Relaxed structures from a DFT study of interstitial O near the interface of amorphous Al2O3 on β-Ga2O3(-201)

They can include metastable forms and reference structures, such as a clean host or a free molecule. Learned potentials proposed many of the starting structures, and made any amorphous part.

A periodic cell (Al48Ga60O163, charge -1, net moment 1 μB), relaxed in r2SCAN:
271
Lattice="10.5862 0 0 0.3246 10.5813 0 0 0 25.3893" pbc="T T T"
Al 0.451 9.926 0.039
Ga 5.958 8.68 0.138
Ga 3.667 6.653 0.219
Ga 7.829 0.137 0.435
Ga 9.873 2.251 0.353
Ga 1.684 4.231 0.452
O 3.377 4.848 0.82
O 5.441 6.935 0.786
O 7.599 9.068 1.041
O 0.979 2.665 1.094
O 0.386 5.506 1.078
O 4.753 9.944 1.11
O 9.588 0.464 1.19
O 3.877 1.901 1.242
O 6.204 4.007 1.16
O 8.376 6.123 1.171
O 6.648 1.426 1.269
O 2.602 7.689 1.283
O 10.485 8.485 1.315
O 1.846 10.423 1.315
O 8.816 3.381 1.419
Ga 6.46 5.878 2.018
Ga 4.345 3.755 2.086
Ga 2.079 1.595 2.233
Ga 8.692 8.018 2.191
Ga 3.208 9.268 2.175
Ga 1.039 7.182 2.251
Ga 5.07 0.786 2.425
Ga 7.275 2.891 2.488
Ga 9.386 4.939 2.489
Ga 10.846 10.107 2.638
O 4.947 5.3 3.119
O 2.771 3.205 3.154
O 7.124 7.351 3.152
O 3.322 0.38 3.299
O 5.513 2.517 3.337
O 9.9 6.71 3.259
O 7.673 4.627 3.365
O 2.086 6.021 3.408
O 4.299 8.176 3.4
O 1.497 8.829 3.406
O 0.636 1.072 3.486
O 9.262 9.439 3.454
O 6.467 10.245 3.501
O 8.338 1.752 3.593
O 10.535 3.918 3.565
Ga 3.796 6.486 3.951
Ga 5.994 8.526 4.012
Ga 1.672 4.353 4.063
Ga 7.802 0.093 4.164
Ga 10.018 2.256 4.155
Ga 9.774 6.888 5.137
Ga 3.213 0.523 5.16
Ga 5.409 2.641 5.203
Ga 7.584 4.76 5.218
Ga 1.401 8.96 5.254
O 4.923 0.948 5.705
O 9.294 5.204 5.712
O 0.882 7.272 5.715
O 3.1 9.422 5.725
O 7.109 3.068 5.751
O 3.699 6.598 5.844
O 2.082 1.727 5.941
O 4.254 3.844 5.922
O 1.527 4.498 5.914
O 6.434 5.962 5.933
O 8.626 8.064 5.933
O 5.882 8.701 5.884
O 7.707 0.26 5.997
O 9.892 2.393 5.995
O 10.809 10.179 5.959
Ga 4.886 5.378 6.943
Ga 1.935 6.226 6.937
Ga 4.137 8.345 6.922
Ga 0.525 1.143 6.992
Ga 8.139 2.024 7.042
Ga 2.712 3.256 6.962
Ga 10.318 4.148 6.975
Ga 7.081 7.487 6.957
Ga 9.258 9.599 6.994
Ga 6.285 10.483 6.972
O 2.573 7.766 7.919
O 9.352 0.775 8.009
O 6.57 1.442 8.005
O 0.966 2.932 7.954
O 8.767 3.579 8.009
O 3.149 5.025 7.966
O 0.384 5.66 7.984
O 5.311 7.12 7.963
O 7.475 9.221 7.969
O 4.75 9.883 7.964
O 1.605 0.042 8.144
O 3.769 2.186 8.176
O 5.935 4.31 8.196
O 8.122 6.411 8.189
O 10.323 8.501 8.156
Ga 3.279 0.506 8.74
Ga 1.429 8.948 8.724
Ga 5.437 2.645 8.805
Ga 7.611 4.76 8.817
Ga 9.812 6.848 8.777
Ga 0.844 3.112 9.818
Ga 3.039 5.167 9.844
Ga 5.211 7.258 9.839
Ga 7.363 9.364 9.84
Ga 9.288 0.885 9.916
O 0.434 1.396 10.233
O 9.074 9.755 10.302
O 2.562 3.48 10.363
O 4.733 5.583 10.409
O 6.905 7.673 10.393
O 5.908 0.003 10.611
O 3.194 0.649 10.592
O 8.107 2.095 10.646
O 10.256 4.251 10.634
O 1.875 6.343 10.622
O 9.698 6.985 10.626
O 4.064 8.454 10.613
O 1.34 9.078 10.554
O 5.348 2.774 10.661
O 7.514 4.88 10.675
Ga 1.448 0.337 11.509
Ga 2.484 7.889 11.633
Ga 10.124 8.748 11.608
Ga 4.697 9.993 11.638
Ga 6.552 1.518 11.675
Ga 3.588 2.446 11.664
Ga 8.729 3.637 11.693
Ga 5.747 4.535 11.712
Ga 0.302 5.792 11.684
Ga 7.928 6.626 11.698
O 10.665 10.5 12.173
O 2.025 1.848 12.586
O 8.565 8.168 12.628
O 2.891 9.646 12.634
O 4.769 1.183 12.714
O 6.967 3.293 12.736
O 4.163 3.994 12.659
O 6.353 6.08 12.694
O 0.72 7.538 12.696
O 1.344 4.688 12.827
O 9.148 5.416 12.759
O 5.748 8.921 12.836
O 7.578 0.423 12.864
O 9.752 2.541 12.873
O 3.499 6.878 12.928
Ga 9.302 0.798 13.413
Ga 0.856 3.013 13.389
Ga 2.99 5.192 13.454
Ga 5.196 7.291 13.465
Ga 7.439 9.33 13.468
O 10.413 9.556 14.185
Al 2.819 9.777 14.407
Al 4.701 1.218 14.529
Al 6.93 3.378 14.538
Al 0.468 7.821 14.544
Al 9.154 5.535 14.595
O 4.484 10.148 14.908
O 6.328 1.763 14.991
O 1.444 0.404 15.126
O 8.576 3.901 15.053
O 0.203 6.067 15.055
O 2.135 8.307 15.137
O 0.798 3.044 15.227
O 5.691 4.524 15.199
O 9.112 1.061 15.262
O 3.577 2.353 15.347
O 2.921 5.113 15.268
O 7.997 6.664 15.318
O 5.343 7.385 15.319
O 7.293 9.496 15.306
Al 6.442 6.064 15.901
O 10.001 8.586 15.904
Al 10.718 10.367 15.948
Al 1.911 1.858 16.06
Al 4.089 3.936 16.077
Al 7.312 0.726 16.174
Al 9.629 2.757 16.203
Al 5.546 9.082 16.166
Al 1.322 5.195 16.385
Al 8.385 8.411 16.656
Al 2.324 8.328 16.934
O 5.576 0.18 17.032
O 0.154 1.456 17.096
O 7.936 2.345 17.052
O 10.429 4.234 17.178
O 3.936 9.064 17.254
O 2.595 4.149 17.39
O 6.868 5.267 17.417
O 1.479 6.806 17.36
O 6.682 8.116 17.411
O 1.141 9.569 17.402
O 8.519 10.249 17.383
O 2.632 1.13 17.591
O 5.055 3.541 17.673
Al 4.064 0.156 17.917
O 9.22 7.182 17.85
Al 6.93 3.418 18.091
Al 1.081 0.5 18.266
Al 8.12 5.932 18.422
Al 3.741 4.108 18.704
Al 0.29 7.384 18.721
Al 7.689 0.508 18.909
Al 10.174 4.113 18.905
O 8.417 4.258 19.024
O 6.562 1.919 19.175
Al 6.545 8.257 19.177
O 10.697 5.722 19.587
O 4.332 0.432 19.684
O 4.098 5.543 19.679
O 2.042 7.901 19.659
O 4.843 8.326 19.744
O 7.364 6.773 19.784
O 7.452 9.606 19.818
O 1.099 0.195 19.941
O 0.408 2.872 19.865
O 10.26 8.59 19.933
O 9.049 0.678 19.964
O 3.438 2.936 20.002
Al 3.538 7.158 20.138
Al 5.157 2.065 20.287
Al 1.889 3.057 20.821
Al 1.188 9.127 20.836
Al 4.361 9.707 20.81
Al 10.469 1.271 20.903
Al 9.014 9.583 20.9
O 5.77 3.712 20.988
Al 0.286 5.796 21.331
Al 4.979 5.286 21.352
Al 7.931 6.471 21.436
O 1.623 4.635 21.694
O 4.04 6.844 21.821
O 2.861 9.431 21.777
O 9.195 5.22 21.861
O 8.615 8.003 21.949
O 10.573 10.228 21.94
O 5.369 1.463 21.985
O 1.539 1.812 21.961
O 0.861 7.293 22.027
O 6.356 6.211 22.133
O 5.482 9.305 22.113
O 9.465 2.196 22.258
O 8.114 10.514 22.372
Al 6.122 0.051 22.758
Al 5.578 3.124 22.774
O 4.254 4.392 22.786
Al 5.439 7.626 22.848
Al 8.861 3.72 22.912
Al 9.241 0.631 23.233
Al 2.613 4.743 23.183
O 7.166 3.684 23.505
Al 3.071 9.395 23.562
Al 1.716 1.705 23.681
Al 8.598 8.287 23.693
Al 0.947 7.353 23.751
O 6.887 7.962 24.004
O 3.03 0.515 24.109
O 2.04 3.387 24.166
O 2.158 6.11 24.236
O 4.228 8.136 24.203
O 9.833 7.031 24.264
O 1.501 8.935 24.274
O 0.221 1.015 24.371
O 5.247 2.402 24.419
O 9.735 4.13 24.418
O 9.402 9.714 24.426
O 6.17 10.486 24.514
O 8.247 1.66 24.692
Al 4.465 0.955 25.152
Al 6.799 2.857 25.155
Al 9.566 5.638 25.309

A periodic cell (Al48Ga60O163, charge +1, net moment 1 μB), relaxed in r2SCAN:
271
Lattice="10.5862 0 0 0.3246 10.5813 0 0 0 25.3893" pbc="T T T"
Al 0.455 9.919 0.032
Ga 5.964 8.67 0.142
Ga 3.675 6.647 0.226
Ga 9.877 2.249 0.349
Ga 7.829 0.137 0.433
Ga 1.686 4.234 0.417
O 3.377 4.845 0.804
O 5.444 6.933 0.794
O 7.607 9.063 1.032
O 0.993 2.663 1.063
O 0.394 5.504 1.067
O 4.757 9.946 1.104
O 9.589 0.465 1.179
O 3.876 1.902 1.237
O 6.202 4.009 1.155
O 8.381 6.124 1.167
O 6.65 1.427 1.259
O 2.603 7.688 1.278
O 10.485 8.486 1.308
O 1.845 10.421 1.308
O 8.815 3.381 1.41
Ga 6.46 5.876 2.026
Ga 4.338 3.757 2.082
Ga 2.078 1.601 2.225
Ga 1.037 7.18 2.242
Ga 8.692 8.018 2.192
Ga 3.206 9.27 2.17
Ga 5.064 0.791 2.423
Ga 7.271 2.895 2.481
Ga 9.384 4.941 2.483
Ga 10.844 10.11 2.63
O 4.937 5.303 3.124
O 2.765 3.207 3.159
O 7.123 7.356 3.159
O 3.315 0.383 3.296
O 5.506 2.523 3.33
O 9.898 6.714 3.257
O 7.666 4.636 3.356
O 2.075 6.029 3.422
O 4.289 8.185 3.413
O 1.493 8.831 3.403
O 0.631 1.077 3.482
O 9.261 9.445 3.454
O 6.459 10.253 3.503
O 8.328 1.763 3.596
O 10.527 3.926 3.567
Ga 3.787 6.494 3.952
Ga 5.988 8.534 4.012
Ga 10.012 2.263 4.147
Ga 1.665 4.356 4.066
Ga 7.796 0.1 4.153
Ga 9.762 6.893 5.129
Ga 3.199 0.535 5.15
Ga 5.385 2.659 5.188
Ga 7.566 4.78 5.204
Ga 1.389 8.966 5.244
O 4.9 0.971 5.714
O 7.081 3.094 5.749
O 9.272 5.219 5.724
O 0.856 7.291 5.739
O 3.072 9.447 5.749
O 4.233 3.856 5.932
O 1.502 4.5 5.931
O 6.417 5.978 5.936
O 3.673 6.617 5.859
O 8.616 8.07 5.941
O 5.869 8.722 5.894
O 7.694 0.272 5.993
O 2.07 1.732 5.96
O 9.879 2.403 5.994
O 10.801 10.181 5.975
Ga 4.863 5.396 6.931
Ga 1.911 6.247 6.947
Ga 7.063 7.503 6.948
Ga 4.11 8.366 6.929
Ga 0.511 1.151 6.976
Ga 8.116 2.043 7.006
Ga 2.689 3.269 6.964
Ga 10.3 4.158 6.979
Ga 9.241 9.603 6.977
Ga 6.265 10.498 6.966
O 9.328 0.795 7.998
O 6.559 1.46 8.002
O 0.931 2.919 7.99
O 8.745 3.586 8.014
O 3.121 5.04 7.979
O 0.362 5.673 8.002
O 5.291 7.14 7.962
O 2.54 7.793 7.952
O 7.47 9.245 7.981
O 4.727 9.905 7.976
O 1.547 0.088 8.213
O 3.733 2.217 8.205
O 5.902 4.345 8.208
O 8.092 6.444 8.212
O 10.276 8.543 8.216
Ga 3.25 0.528 8.737
Ga 1.392 8.979 8.75
Ga 5.418 2.667 8.776
Ga 7.589 4.779 8.793
Ga 9.79 6.864 8.779
Ga 9.212 0.941 9.848
Ga 0.807 3.074 9.842
Ga 3 5.18 9.84
Ga 5.191 7.28 9.818
Ga 7.364 9.393 9.836
O 0.318 1.393 10.414
O 2.505 3.504 10.412
O 4.685 5.623 10.438
O 6.873 7.719 10.423
O 9.049 9.843 10.417
O 5.882 0.04 10.574
O 3.133 0.675 10.604
O 8.062 2.149 10.627
O 5.315 2.814 10.645
O 10.236 4.266 10.63
O 1.838 6.364 10.639
O 4.025 8.469 10.595
O 1.265 9.119 10.614
O 7.489 4.925 10.667
O 9.678 7.013 10.65
Ga 1.372 0.309 11.606
Ga 6.502 1.564 11.619
Ga 3.553 2.449 11.649
Ga 8.689 3.689 11.649
Ga 2.465 7.903 11.617
Ga 10.101 8.764 11.643
Ga 4.657 10.033 11.569
Ga 5.723 4.561 11.692
Ga 0.28 5.791 11.667
Ga 7.914 6.66 11.69
O 2.017 1.827 12.646
O 2.892 9.638 12.636
O 10.733 10.309 12.628
O 4.757 1.218 12.69
O 6.957 3.341 12.736
O 4.16 3.986 12.677
O 6.345 6.102 12.71
O 8.548 8.202 12.659
O 7.539 0.498 12.825
O 9.135 5.444 12.773
O 0.698 7.555 12.758
O 5.704 8.993 12.778
O 9.73 2.625 12.852
O 1.314 4.714 12.861
O 3.46 6.883 12.916
Ga 9.243 0.933 13.323
Ga 5.161 7.352 13.346
Ga 0.852 3.027 13.382
Ga 2.99 5.186 13.438
Ga 7.39 9.397 13.374
Al 2.808 9.757 14.396
Al 4.693 1.259 14.485
Al 6.926 3.405 14.526
Al 9.164 5.524 14.587
Al 0.586 7.657 14.56
O 4.457 10.205 14.907
O 6.321 1.795 14.988
O 8.568 3.91 15.107
O 0.211 5.999 15.121
O 2.191 8.25 15.119
O 1.322 0.244 15.167
O 9.121 1.008 15.175
O 0.777 2.912 15.22
O 5.723 4.564 15.248
O 5.358 7.496 15.189
O 7.288 9.543 15.221
O 2.922 5.081 15.256
O 8.027 6.724 15.298
O 3.573 2.34 15.378
O 10.024 8.785 15.361
Al 6.392 6.171 15.766
Al 1.904 1.722 16.014
Al 7.327 0.691 16.095
Al 4.109 3.937 16.097
Al 5.56 9.137 16.082
Al 10.55 10.37 16.131
Al 9.672 2.716 16.178
Al 1.41 5.167 16.432
Al 8.503 8.337 16.385
Al 2.397 8.294 16.904
O 5.645 0.171 17.03
O 0.124 1.35 17.132
O 7.992 2.227 17.056
O 10.531 4.165 17.176
O 3.982 9.048 17.221
O 8.73 10.181 17.217
O 1.565 6.778 17.339
O 6.766 8.236 17.327
O 2.753 4.169 17.42
O 7.096 5.48 17.424
O 1.055 9.389 17.482
O 2.617 1.016 17.554
O 5.898 6.217 17.607
O 5.249 3.568 17.729
O 9.368 7.284 17.666
Al 4.108 0.122 17.916
Al 7.021 3.184 18.213
Al 1.09 0.398 18.298
Al 8.564 5.972 18.557
Al 0.394 7.585 18.615
Al 3.882 4.083 18.746
Al 7.811 0.396 18.832
Al 10.222 3.987 18.882
O 8.45 4.163 18.896
Al 6.607 8.18 19.133
O 6.636 1.758 19.22
O 10.442 5.743 19.488
O 4.366 0.377 19.668
O 4.135 5.511 19.718
O 7.548 6.761 19.749
O 2.069 7.85 19.651
O 4.902 8.267 19.723
O 7.547 9.533 19.725
O 0.483 2.813 19.835
O 9.147 0.637 19.892
O 10.289 8.574 19.939
O 1.17 0.125 19.966
O 3.495 2.871 19.974
Al 3.573 7.124 20.158
Al 5.197 1.988 20.304
Al 1.952 3.029 20.808
Al 4.403 9.654 20.806
Al 10.529 1.225 20.919
O 5.813 3.662 20.95
Al 1.215 9.067 20.893
Al 9.047 9.562 20.912
Al 0.265 5.81 21.255
Al 5.016 5.246 21.354
Al 7.968 6.478 21.457
O 1.633 4.655 21.591
O 9.21 5.202 21.838
O 4.055 6.81 21.841
O 2.905 9.377 21.78
O 10.595 10.208 21.94
O 5.366 1.421 21.993
O 1.568 1.797 21.95
O 0.865 7.291 21.989
O 8.639 8.008 21.967
O 6.377 6.207 22.081
O 5.543 9.265 22.084
O 9.489 2.182 22.226
O 8.132 10.534 22.316
O 4.248 4.334 22.73
Al 6.148 0.021 22.759
Al 5.587 3.083 22.771
Al 8.874 3.697 22.907
Al 5.455 7.606 22.855
Al 2.613 4.754 23.126
Al 9.245 0.63 23.232
O 7.17 3.671 23.483
Al 3.083 9.384 23.578
Al 1.726 1.703 23.682
Al 0.952 7.339 23.73
Al 8.609 8.262 23.722
O 6.897 7.926 24.006
O 3.039 0.508 24.105
O 2.027 3.404 24.116
O 2.166 6.105 24.197
O 9.846 7.01 24.25
O 4.247 8.133 24.202
O 1.5 8.923 24.255
O 0.226 1.008 24.355
O 5.257 2.387 24.415
O 9.737 4.119 24.409
O 9.397 9.71 24.412
O 6.185 10.466 24.507
O 8.253 1.655 24.673
Al 4.475 0.941 25.156
Al 6.804 2.856 25.156
Al 9.569 5.625 25.308

A periodic cell (Al48Ga60O163, charge +1, net moment 1 μB), relaxed in r2SCAN:
271
Lattice="10.5862 0 0 0.3246 10.5813 0 0 0 25.3893" pbc="T T T"
Al 0.46 9.928 0.032
Ga 5.971 8.686 0.133
Ga 3.673 6.662 0.208
Ga 7.825 0.147 0.43
Ga 9.878 2.247 0.362
Ga 1.688 4.233 0.459
O 3.377 4.861 0.817
O 5.446 6.944 0.777
O 7.606 9.076 1.039
O 0.983 2.667 1.095
O 0.402 5.519 1.073
O 4.761 9.95 1.103
O 9.59 0.466 1.186
O 3.878 1.909 1.24
O 6.205 4.024 1.163
O 8.397 6.143 1.154
O 6.652 1.438 1.266
O 2.609 7.693 1.279
O 10.491 8.488 1.305
O 1.849 10.425 1.312
O 8.811 3.385 1.405
Ga 6.456 5.885 2.013
Ga 4.342 3.764 2.084
Ga 2.083 1.596 2.235
Ga 1.044 7.181 2.239
Ga 8.697 8.017 2.182
Ga 3.216 9.27 2.162
Ga 5.073 0.789 2.415
Ga 7.274 2.898 2.484
Ga 9.388 4.944 2.466
Ga 10.849 10.105 2.631
O 4.945 5.307 3.127
O 7.126 7.353 3.149
O 2.769 3.209 3.161
O 3.324 0.377 3.296
O 5.51 2.52 3.329
O 9.903 6.71 3.257
O 7.677 4.635 3.354
O 2.078 6.029 3.429
O 4.292 8.184 3.415
O 1.497 8.824 3.406
O 0.638 1.069 3.49
O 9.267 9.435 3.455
O 6.462 10.251 3.505
O 8.333 1.761 3.595
O 10.527 3.928 3.564
Ga 3.79 6.492 3.952
Ga 5.994 8.528 4.004
Ga 7.803 0.094 4.144
Ga 10.018 2.261 4.14
Ga 1.665 4.355 4.067
Ga 3.215 0.501 5.15
Ga 9.777 6.869 5.126
Ga 5.398 2.633 5.183
Ga 7.585 4.755 5.2
Ga 1.402 8.937 5.245
O 4.913 0.946 5.713
O 7.092 3.071 5.746
O 9.285 5.198 5.733
O 0.868 7.265 5.751
O 3.084 9.417 5.756
O 4.244 3.825 5.929
O 1.511 4.474 5.935
O 6.437 5.947 5.944
O 3.685 6.594 5.865
O 5.88 8.695 5.889
O 7.708 0.247 5.987
O 2.085 1.692 5.962
O 9.893 2.38 5.988
O 8.635 8.04 5.951
O 10.816 10.148 5.982
Ga 4.88 5.362 6.924
Ga 7.078 7.475 6.946
Ga 4.12 8.335 6.936
Ga 0.527 1.114 6.973
Ga 8.128 2.014 6.993
Ga 2.707 3.228 6.956
Ga 10.312 4.129 6.98
Ga 1.923 6.217 6.955
Ga 9.253 9.578 6.975
Ga 6.274 10.468 6.953
O 9.344 0.773 7.987
O 6.578 1.42 8.005
O 0.947 2.877 7.976
O 8.755 3.552 8.008
O 3.14 4.996 7.964
O 0.374 5.643 8.016
O 5.307 7.106 7.961
O 2.551 7.761 7.971
O 7.472 9.214 7.97
O 4.744 9.872 7.978
O 1.559 0.043 8.237
O 3.745 2.167 8.208
O 5.916 4.303 8.206
O 8.11 6.417 8.232
O 10.284 8.523 8.235
Ga 3.266 0.479 8.764
Ga 5.432 2.622 8.777
Ga 7.603 4.742 8.793
Ga 9.806 6.844 8.788
Ga 1.399 8.94 8.782
Ga 9.215 0.94 9.83
Ga 0.838 2.984 9.823
Ga 3.049 5.099 9.817
Ga 5.23 7.231 9.816
Ga 7.323 9.373 9.816
O 0.334 1.323 10.408
O 2.523 3.435 10.389
O 4.72 5.575 10.419
O 6.904 7.682 10.414
O 9.015 9.84 10.35
O 3.125 0.603 10.634
O 8.063 2.114 10.636
O 5.319 2.757 10.644
O 10.216 4.172 10.561
O 1.894 6.294 10.605
O 4.075 8.461 10.561
O 6.191 10.576 10.604
O 7.508 4.894 10.667
O 9.765 7.008 10.698
O 1.247 9.012 10.681
Ga 0.311 5.632 11.537
Ga 6.503 1.52 11.634
Ga 2.596 7.842 11.552
Ga 9.998 8.84 11.592
Ga 4.665 9.991 11.645
Ga 1.381 0.251 11.654
Ga 3.559 2.396 11.655
Ga 8.679 3.642 11.661
Ga 5.726 4.526 11.703
Ga 7.919 6.622 11.704
O 4.156 3.943 12.647
O 8.512 8.205 12.624
O 10.676 10.328 12.576
O 4.741 1.146 12.702
O 2.019 1.779 12.65
O 6.95 3.289 12.719
O 9.172 5.42 12.735
O 6.376 6.056 12.721
O 2.86 9.543 12.698
O 7.538 0.449 12.839
O 1.342 4.607 12.76
O 5.703 8.917 12.84
O 9.742 2.594 12.869
O 3.578 6.81 12.859
O 1.156 7.089 12.914
Ga 9.222 0.92 13.386
Ga 0.865 2.974 13.392
Ga 2.983 5.16 13.402
Ga 7.372 9.37 13.448
Ga 5.217 7.274 13.485
O 0.317 7.93 13.502
Al 4.652 1.182 14.505
Al 6.873 3.371 14.514
Al 2.74 9.689 14.503
Al 9.115 5.513 14.556
O 6.276 1.755 14.958
O 8.524 3.888 15.04
O 4.422 10.136 14.953
O 1.268 0.312 15.106
O 9.066 1.02 15.221
O 5.653 4.52 15.185
O 2.865 4.999 15.204
O 10.745 5.839 15.177
O 3.532 2.298 15.336
O 0.847 3.065 15.26
O 7.985 6.68 15.31
O 5.325 7.384 15.335
O 7.249 9.509 15.29
O 2.231 8.291 15.429
Al 0.616 7.532 15.517
O 9.927 8.769 15.699
Al 6.406 6.051 15.893
Al 1.878 1.717 15.993
Al 4.064 3.889 16.056
Al 7.226 0.726 16.162
Al 9.516 2.747 16.248
Al 1.251 4.733 16.219
Al 5.492 9.093 16.204
Al 10.423 10.421 16.309
Al 8.336 8.336 16.485
O 5.606 0.22 17.043
O 7.866 2.341 17.025
O 0.056 1.479 17.124
O 10.363 4.125 17.206
O 1.184 7.024 17.241
O 8.64 10.321 17.314
O 2.571 4.164 17.388
O 6.821 5.265 17.408
O 6.686 8.157 17.381
Al 2.341 8.447 17.36
O 3.979 9.158 17.373
O 1.036 9.668 17.525
O 2.591 1.154 17.575
O 5.02 3.512 17.65
O 9.134 7.183 17.759
Al 4.087 0.254 17.943
Al 6.886 3.419 18.096
Al 1.047 0.624 18.34
Al 8.07 5.925 18.41
Al 3.729 4.125 18.697
Al 10.702 7.387 18.677
Al 7.745 0.556 18.893
Al 10.141 4.104 18.936
O 8.382 4.259 19.009
O 6.58 1.933 19.18
Al 6.601 8.298 19.155
O 2.207 8.008 19.398
O 4.122 5.571 19.634
O 10.665 5.749 19.555
O 4.349 0.486 19.696
O 7.4 6.807 19.771
O 4.927 8.363 19.754
O 7.527 9.643 19.763
O 9.121 0.712 19.922
O 0.433 2.88 19.854
O 10.304 8.599 19.913
O 1.155 0.238 19.986
O 3.442 2.964 19.998
Al 3.614 7.201 20.096
Al 5.18 2.098 20.308
Al 1.905 3.081 20.835
Al 1.224 9.162 20.817
Al 4.4 9.738 20.805
Al 10.498 1.296 20.947
Al 9.042 9.615 20.904
O 5.784 3.74 20.972
Al 4.987 5.308 21.341
Al 0.295 5.824 21.31
Al 7.943 6.494 21.434
O 1.625 4.664 21.68
O 2.887 9.42 21.743
O 9.213 5.242 21.84
O 4.055 6.87 21.783
O 0.932 7.338 21.939
O 8.64 8.028 21.928
O 10.584 10.238 21.927
O 5.39 1.495 21.993
O 1.543 1.844 21.977
O 6.366 6.234 22.114
O 5.504 9.341 22.115
O 9.474 2.215 22.255
O 8.13 10.549 22.341
Al 6.145 0.083 22.766
Al 5.591 3.155 22.783
O 4.257 4.411 22.766
Al 5.457 7.652 22.838
Al 8.876 3.743 22.917
Al 9.242 0.654 23.245
Al 2.619 4.757 23.181
O 7.18 3.711 23.503
Al 3.095 9.413 23.547
Al 1.728 1.722 23.698
Al 0.982 7.384 23.69
Al 8.617 8.298 23.683
O 6.907 7.977 23.99
O 3.051 0.532 24.094
O 2.048 3.407 24.168
O 2.176 6.144 24.201
O 9.874 7.045 24.211
O 4.245 8.152 24.185
O 1.516 8.959 24.242
O 0.228 1.026 24.368
O 5.261 2.427 24.422
O 9.754 4.159 24.408
O 9.408 9.727 24.413
O 6.196 10.507 24.518
O 8.256 1.671 24.683
Al 4.481 0.974 25.149
Al 6.816 2.882 25.158
Al 9.596 5.672 25.289
